First-principles data

Calculations on trigonal scandium vanadium oxide Sc₄V₂O₉ (space group P3̄c1) with r2SCAN+U yield a number of electrons in occupied 3d states per Sc atom of 1.2, a normalized first moment of the occupied Sc 3d projected density of states about the VBM of -4.32 eV, a number of electrons in occupied 3d states per V atom of 3.1, a normalized first moment of the occupied V 3d projected density of states about the VBM of -2.22 eV, a number of electrons in occupied 2p states per O atom of 5.0 and a normalized first moment of the occupied O 2p projected density of states about the VBM of -3.85 eV.
Calculations on Ba3La3Ti4NbO18 (space group R3m) with r2SCAN meta-GGA yield a number of electrons in occupied 3d states per Ti atom of 2.0, a normalized first moment of the occupied Ti 3d projected density of states about the VBM of -2.97 eV, a number of electrons in occupied 4d states per Nb atom of 2.6, a normalized first moment of the occupied Nb 4d projected density of states about the VBM of -3.45 eV, a number of electrons in occupied 2p states per O atom of 5.0 and a normalized first moment of the occupied O 2p projected density of states about the VBM of -1.99 eV.
With r2SCAN meta-GGA, we obtain for trigonal rubidium aluminium tungstate (space group P3̄m1) a number of electrons in occupied 2p states per O atom of 4.9 and a normalized first moment of the occupied O 2p projected density of states about the VBM of -2.07 eV.
With r2SCAN+rVV10, we obtain for rhombohedral BiRbPo₂ (space group R3̄m) a number of electrons in occupied 4p states per Rb atom of 6.0, a normalized first moment of the occupied Rb 4p projected density of states about the VBM of -11.21 eV, a number of electrons in occupied 6s states per Bi atom of 2.0, a normalized first moment of the occupied Bi 6s projected density of states about the VBM of -10.15 eV, a number of electrons in occupied 6p states per Bi atom of 2.6 and a normalized first moment of the occupied Bi 6p projected density of states about the VBM of -2.60 eV.
With r2SCAN meta-GGA, we obtain for monoclinic silver zinc phosphate (space group P2₁/c) a number of electrons in occupied 4d states per Ag atom of 9.9, a normalized first moment of the occupied Ag 4d projected density of states about the VBM of -1.42 eV, a number of electrons in occupied 3d states per Zn atom of 9.9, a normalized first moment of the occupied Zn 3d projected density of states about the VBM of -4.76 eV, a number of electrons in occupied 3p states per P atom of 1.1 and a normalized first moment of the occupied P 3p projected density of states about the VBM of -6.05 eV.
With r2SCAN+rVV10, we obtain for K2(SH)I (space group P21/m) a number of electrons in occupied 3p states per K atom of 6.0, a normalized first moment of the occupied K 3p projected density of states about the VBM of -12.50 eV, a number of electrons in occupied 1s states per H atom of 0.8, a normalized first moment of the occupied H 1s projected density of states about the VBM of -6.66 eV, a number of electrons in occupied 3p states per S atom of 5.0 and a normalized first moment of the occupied S 3p projected density of states about the VBM of -1.02 eV.
Calculations on YAg6Ga2 (space group P4/mmm) with r2SCAN meta-GGA yield a number of electrons in occupied 4p states per Ga atom of 2.6 and a centroid of the occupied Ga 4p PDOS (E_F = 0) of -2.90 eV.
Calculations on cubic intermetallic TiNiIrZn (space group F4̄3m) with r2SCAN meta-GGA yield a number of electrons in occupied 3d states per Ti atom of 2.9, a centroid of the occupied Ti 3d PDOS (E_F = 0) of -2.83 eV, a number of electrons in occupied 3d states per Ni atom of 8.9, a centroid of the occupied Ni 3d PDOS (E_F = 0) of -2.25 eV, a number of electrons in occupied 5d states per Ir atom of 8.2 and a centroid of the occupied Ir 5d PDOS (E_F = 0) of -3.38 eV.